Simulation summary

bare W(110) slab, one impact of a neutral 15 eV Ar atom, normal impact, in-plane distance from the aim point 0.87 Å for outermost-layer W and 0.84 Å for W at depth 2.1 Å, sample at 0 K, depths referenced to the topmost host atom, negative outward by r²SCAN molecular dynamics (remark: one trajectory, not a mean) -> projectile depth position (t = 1.3 fs) -4.19 angstrom, projectile depth position (t = 8.9 fs) -3.54 angstrom, projectile depth position (t = 16.6 fs) -2.89 angstrom, projectile depth position (t = 24.4 fs) -2.24 angstrom, projectile depth position (t = 32.9 fs) -1.61 angstrom, projectile depth position (t = 37 fs) -1.41 angstrom
uncovered (-111) face of HfO2 in the monoclinic phase, one impact of a neutral 25 eV Ar atom, incident along the normal, aimed at a point 0.1 Å from the highest atom, which is O, on a line that passes 0.10 Å from O at the top and 1.82 Å from Hf 0.9 Å below the top, slab at 0 K, depths below the host's highest atom, negative above it by r²SCAN molecular dynamics (remark: one trajectory, not a mean) -> projectile depth position (t = 1.2 fs) -3.32 angstrom, projectile depth position (t = 7.1 fs) -2.67 angstrom, projectile depth position (t = 13.1 fs) -2.02 angstrom, projectile depth position (t = 19.7 fs) -1.39 angstrom, projectile depth position (t = 21.3 fs) -1.26 angstrom, projectile depth position (t = 35.2 fs) -0.73 angstrom
Si(100)-(2×1), with one Cl on each dimer atom, one impact of a neutral 35 eV Ar atom, incident along the normal, aimed at a point 0.1 Å from the highest atom, which is Cl, on a line that passes 0.10 Å from Cl 1.9 Å above the top and 0.67 Å from Si at the top, slab at 0 K, depths below the host's highest atom, negative above it by r²SCAN molecular dynamics (remark: one trajectory, not a mean) -> projectile depth position (t = 66 fs) -3.32 angstrom, projectile depth position (t = 105.4 fs) -3.75 angstrom, projectile depth position (t = 147.4 fs) -4.24 angstrom, projectile depth position (t = 189.4 fs) -4.75 angstrom, projectile depth position (t = 228.4 fs) -5.23 angstrom
rearranged form of amorphous SiO2 with F, one impact of a neutral 25 eV H atom, incident along the normal, aimed at a point 0.1 Å from the highest Si atom, on a line that passes 0.89 Å from F 0.8 Å above the top and 0.10 Å from Si 0.4 Å below the top, slab at 0 K, depths below the host's highest atom, negative above it by r²SCAN molecular dynamics (remark: one trajectory, not a mean; a learned potential made the glass) -> projectile depth position (t = 0.1 fs) -3.55 angstrom, projectile depth position (t = 1 fs) -2.92 angstrom, projectile depth position (t = 2 fs) -2.29 angstrom, projectile depth position (t = 2.9 fs) -1.67 angstrom, projectile depth position (t = 3.8 fs) -1.04 angstrom, projectile depth position (t = 4.9 fs) -0.44 angstrom
bare Pt(111) slab, one impact of a neutral 6.8 eV Xe atom, incident axis tilted 30° from the surface normal, two top-layer Pt atoms 1.38 and 1.69 Å off axis, slab T = 0 K, depth from the top host atom (+ below, − above) by r²SCAN molecular dynamics (remark: one trajectory, not a mean) -> projectile depth position (t = 118.7 fs) -1.62 angstrom, projectile depth position (t = 154.7 fs) -1.82 angstrom, projectile depth position (t = 190.7 fs) -2.25 angstrom, projectile depth position (t = 226.7 fs) -2.73 angstrom, projectile depth position (t = 298.7 fs) -3.70 angstrom, projectile depth position (t = 334.7 fs) -4.17 angstrom
single MoS2 sheet, one impact of a neutral 5 eV H atom, normal incidence, impact parameters 1.44 and 1.89 Å to two top-layer S atoms, slab at 0 K, depth measured from the topmost host atom, positive inward by r²SCAN molecular dynamics (remark: one trajectory, not a mean) -> projectile depth position (t = 0.3 fs) -2.66 angstrom, projectile depth position (t = 2.3 fs) -2.03 angstrom, projectile depth position (t = 4.3 fs) -1.40 angstrom, projectile depth position (t = 6.3 fs) -0.77 angstrom, projectile depth position (t = 8.3 fs) -0.14 angstrom, projectile depth position (t = 10.5 fs) 0.49 angstrom
Cl-terminated Si0.5Ge0.5(100)-(2×1) (one Cl per dimer atom), one impact of a neutral 25 eV Ar atom, incident along the normal, on a line that passes 0.53 Å from Cl 2.0 Å above the top and 1.22 Å from Ge at the top, slab at 0 K, depths below the host's highest atom, negative above it by r²SCAN molecular dynamics (remark: one trajectory, not a mean) -> projectile depth position (t = 1.2 fs) -5.66 angstrom, projectile depth position (t = 7.1 fs) -5.01 angstrom, projectile depth position (t = 13 fs) -4.36 angstrom, projectile depth position (t = 19.3 fs) -3.72 angstrom, projectile depth position (t = 25.7 fs) -3.23 angstrom, projectile depth position (t = 29.6 fs) -3.07 angstrom
graphite(0001) slab, one impact of a neutral 14 eV Ar atom, incident axis tilted 60° from the surface normal, two top-layer C atoms 1.38 and 1.31 Å off axis, slab T = 0 K, depth from the top host atom (+ below, − above) by r²SCAN molecular dynamics (remark: one trajectory, not a mean) -> projectile depth position (t = 43.9 fs) -1.95 angstrom, projectile depth position (t = 51.4 fs) -1.91 angstrom, projectile depth position (t = 70.5 fs) -2.13 angstrom, projectile depth position (t = 89.8 fs) -2.59 angstrom, projectile depth position (t = 118.5 fs) -3.37 angstrom, projectile depth position (t = 137.7 fs) -3.90 angstrom
bare Mo(110) slab, one impact of a neutral 15 eV Ar atom, normal impact, in-plane distance from the aim point 0.87 Å for outermost-layer Mo and 0.84 Å for Mo at depth 2.1 Å, sample at 0 K, depths referenced to the topmost host atom, negative outward by r²SCAN molecular dynamics (remark: one trajectory, not a mean) -> projectile depth position (t = 1.3 fs) -4.14 angstrom, projectile depth position (t = 8.9 fs) -3.49 angstrom, projectile depth position (t = 16.6 fs) -2.84 angstrom, projectile depth position (t = 24.3 fs) -2.19 angstrom, projectile depth position (t = 32.9 fs) -1.56 angstrom, projectile depth position (t = 37 fs) -1.35 angstrom